Calculations on the fluorine–oxygen complex (F_i–O_i) in Si (net spin 1 μB at charge 0 and 0 μB at charge -1, in a metastable form at charge 0) with HISS (remark: one charge is never the lowest (negative U); this method missed its lab check) yield a transition level above valence band (0/-1) of 0.48 eV and a transition level below conduction band (0/-1) of 0.95 eV.

With LAK on r2SCAN geometries, we obtain for an O atom (bonded to 3 In and 1 Zn; 2.78 Å from the defect) at interstitial H (charge -1; as a hydroxyl; nearest metals In at 2.4 Å, In at 2.5 Å, Zn at 2.6 Å, Zn at 2.8 Å and In at 3.0 Å) in amorphous In-Zn oxide (In:Zn = 1:3) (remark: such values missed their lab check; a learned potential made the glass; it may ionize in a larger cell; metals trap two of the electrons, and in HSE06 such forms are almost never as stable as charge +1) a quadrupole coupling C_Q of ¹⁷O of 4.08 MHz.

Calculations on the strontium–yttrium complex (Sr_La–Y_La) in hexagonal La2O3 (charge 0, spin 1/2, about C1 symmetry, nucleus: La with 7 O at 2.36 to 2.73 Å, 2.66 Å from the atom with the most spin) with r2SCAN on HSE06 geometries (remark: a lower, rearranged state exists; the isotropic part lacks core polarization) yield an isotropic ¹³⁹La hyperfine coupling a of -14.5 MHz and an axial ¹³⁹La hyperfine coupling b (A∥ = a + 2b) of -1.00 MHz.

With RPBE on r2SCAN geometries, we obtain for Sc dissolved in ZrB2 (zirconium boride) [P6/mmm, #191] (rich limits set by the pure elements or spontaneous vacancies, ignoring other compounds) (remark: the same calculation in r2SCAN missed its lab check; may not be converged with the cell's size; this route is in doubt) an equilibrium activation energy of diffusion by Zr vacancies, from its most stable site (Zr-rich) of 10.91 eV and an equilibrium activation energy of diffusion by Zr vacancies, from its most stable site (B-rich) of 7.92 eV.

Calculations on cleavage of TaF5* into TaF4* + F* on a TaSi2(10-12) slab terminated by Si and pre-covered by 6.5 CH3 per nm² (1.53 nm² cell) with optB88-vdW//rev-vdW-DF2 (remark: the same calculation in rev-vdW-DF2 missed its lab check on clean surfaces' barriers; the surface itself rearranges; the layer rearranges into a higher form than its reference, and a lower one may exist; getting through the layer probably has a higher barrier) yield an activation barrier from the adsorbed reactant of 0.60 eV and an energy of the transition state relative to the gas-phase reactant of 0.01 eV.

Calculations on BMe3 adsorbed on bare monoclinic HfO2(-111) (coverage 0.76 per nm², intact) with HSE06-D3//r2SCAN+rVV10 (remark: not checked against measurements) yield an adsorption energy (negative if bound) of -1.50 eV.

With transition-state theory on rev-vdW-DF2//r2SCAN+rVV10, we obtain for the reaction SiF4(g) → SiF3* + F* (dissociative adsorption; SiF3 goes to the Ge rest atom and F to the Ge adatom) at an adatom and the nearest rest atom (bare Ge and bare Ge) on clean Ge(111)-2×2 with adatoms (1.66 nm² cell) (remark: r2SCAN+rVV10 missed its lab check on barriers; a higher saddle may lie on the way) a log10 of the rate of crossing the barrier in s⁻¹ (from the gas at 1 Torr, per free site, 300 °C) of -2.9, a log10 of the rate of crossing the barrier in s⁻¹ (from the gas at 1 Torr, per free site, 400 °C) of -2.1, a log10 of the rate of crossing the barrier in s⁻¹ (from the gas at 1 Torr, per free site, 500 °C) of -1.5, a log10 of the rate constant of crossing the barrier in s⁻¹ (from the adsorbed state, 300 °C) of 5.5 and a log10 of the rate constant of crossing the barrier in s⁻¹ (from the adsorbed state, 400 °C) of 6.4.

With PBEsol, we obtain for the band of the antisymmetric Hf-Cl stretch of Cl bonded to Hf (one mode per cell) at the reacting site before the step O-HfCl3* + MeOH → O-HfCl2(OMe)* + HCl (earlier: HfCl4 binds at O-H and loses Cl as HCl) on α-cristobalite SiO2(101) with a single-silanol density of 4.9 nm⁻² (1.6 nm² cell) (remark: not checked against measurements; less sure, as it couples to atoms that were held) an infrared intensity (per cell, field normal to the surface) of 5.2 km/mol.

Calculations on Se substituting for Cu at the Σ5 (210)[001] symmetric tilt grain boundary in fcc Cu (one Se atom per 0.14 nm² of boundary, pulled along its normal at 0 K with the lateral lattice held, 30-site bicrystal 3.6 Å across at its narrowest with boundaries 12 Å apart) with r2SCAN (remark: not checked against measurements) yield a last normal stress before it first gives way of 6.1 GPa.

With r2SCAN ΔSCF on r2SCAN+rVV10 geometries, we obtain for a surface Zr atom (bonded to 6 O and H; 1.1 Å below the adsorbate-free surface's top heavy atom) beside intact adsorbed SiH3(NiPr2) on pristine monoclinic ZrO2(-111) (coverage 0.75 per nm²) (remark: its lab check passed, but had no case like this; its calibration, in a metal, may not carry over; less sure for a transition metal in a compound) a core-level Zr 3d5/2 binding energy (from the vacuum level of the adsorbate-free surface, calibrated to one measured line) of 186.75 eV.

Calculations on a Zn atom (bonded to 4 O at 1.87 to 1.99 Å) in amorphous Ga-Zn oxide (Ga:Zn = 1:1) (defect-free, quenched sample 6) with r2SCAN with semicore states (remark: such values missed their lab check; a learned potential made the glass) yield a quadrupole coupling C_Q of ⁶⁷Zn of -16.6 MHz.

Calculations on an O atom (bonded to 3 Ga at 1.86 to 2.24 Å) in a-InGaO (In:Ga = 1:5) (defect-free, quenched sample 8) with r2SCAN with semicore states (remark: such values missed their lab check; a learned potential made the glass) yield a quadrupole coupling C_Q of ¹⁷O of 5.86 MHz.